Formula & Symmetry & Theory & Lowest ω_opt(Γ) (< 0 if imaginary) [1/cm] \\
\hline
Ba2Au4CuGe3 & P-4m2 & PET-MAD-S 1.6 (machine-learned potential) & 32.21 \\